HSE06@PBE gives Hf$_2$S$_6$Zr (space group C2/m) a computed VBM–CBM gap of 1.69 eV. vdW-DF-cx predicts that CoIrW (space group Imma) (remark: doubtful: it includes the strain energy of another functional's geometry) has an E$_{mix}$ (ref. WCo$_2$ and WIr$_2$, both Fd$\bar{3}$m) of -99.50 meV per atom. GGA-PBE gives N$_6$TiV$_2$W$_3$ (space group Imm2) a computed VBM–CBM gap of 0.00 eV. GGA-PBE gives the (11$\bar{2}$0) surface of C$_2$NbZr (space group R$\bar{3}$m) (6.4 Å slab) a computed VBM–CBM gap of 0.00 eV.